Computed values

With DFT (r2SCAN), we obtain for Lu$_{3}$Os$_{4}$Si$_{13}$ (Pm$\bar{3}$n) (anion: Si) an energy of hydrolysis to SiH4 of -2.51 eV per H₂O.